According to HSE06, lanthanum yttrium oxide in Ibca has a calculated energy gap of 5.24 eV.

At the HSEsol level, PbMg7Ga16Te16Se16 in C2 shows a calculated energy gap of 2.17 eV.

At the r2SCAN level, SmRh3C in Pm-3m (remark: 4f levels left out) shows a calculated energy gap of 0.00 eV.

According to HSE06, double perovskite Ca2CrWO6 has a calculated energy gap of 0.67 eV.

At the r²SCANh level, Sr23MgSn4O32 in Cmmm (no spin) shows a calculated energy gap of 3.76 eV.

According to HSE06, Ag2ZnSnS4 in I-42m has a calculated energy gap of 1.40 eV.

According to r2SCAN, CuBe2GaTe4 in I-4 has a calculated energy gap of 1.09 eV.

According to r²SCANh, LaGa28Al3O48 in P1 has a calculated energy gap of 4.06 eV.

At the vdW-DF-cx level, RhCu2 in P-3m1 shows a calculated energy gap of 0.00 eV.

At the HSE06 level, WSiO5 in P4/n shows a calculated energy gap of 4.59 eV.

According to HSE06, MnZrI6 in P-31c has a calculated energy gap of 2.42 eV.

At the G0W0 with spin-orbit coupling level, TeSe5 in C2 shows a calculated energy gap of 1.33 eV.

At the r2SCAN level, Ta3Si4 in I4/mmm shows a calculated energy gap of 0.00 eV.

At the HSE06 level, AgZnInTe3 in Cm shows a calculated energy gap of 0.97 eV.

According to r²SCAN+U, Ni(VO)2(PO4)2·4H2O in I4/m has a calculated energy gap of 2.18 eV.

According to HSE06, Ac2MnO5 in Pnma has a calculated energy gap of 3.93 eV.